Computed values

A15 Zr3Sn (space group Pm-3n), Y substituting for Zr, 1 in 24 | PBEsol | density of states within about 0.4 eV of the Fermi level 1.232 states/eV per atom
O3-type sodium thiochromite (space group R-3m, #166), phosphorus on the sulfur site, 12.5% P substitution | r²SCAN | lattice constant a 3.605 Å | lattice constant c 19.09 Å | mean distance from the doped site to its 3 nearest neighbours 2.362 Å | change in volume per atom 0.714 %
CdZnTe2 (space group I-42d), (110) surface, 11.1 Å film | HSE06 | ionization potential 5.68 eV
ordered Hf0.5Zr0.5S2 (space group C2/m, #12) | rev-vdW-DF2 | calculated band gap 0.73 eV
YNi5 (space group P6/mmm) | vdW-DF-cx | magnetic moment 0.20 μB/atom
lacunar spinel GaTa4Se8 | PBE | calculated band gap 0.00 eV [observed: band gap 0.2 eV (single crystal, pristine insulating state, approximate, scanning tunnelling microscopy)]
ordered PdGe0.5Si0.5(100) slab (space group Pmn2_1, #31), d_slab = 3.5 Å | PBE | mean distance to the nearest neighbour 2.321 Å | distance between the film's outermost nuclei 2.881 Å | shortest distance between two atoms 2.309 Å
Pb6S5Se (space group P-3m1, #164) | PET-OMat-S (machine-learned potential) | lowest optical phonon at the zone centre (negative if imaginary) 24.25 cm⁻¹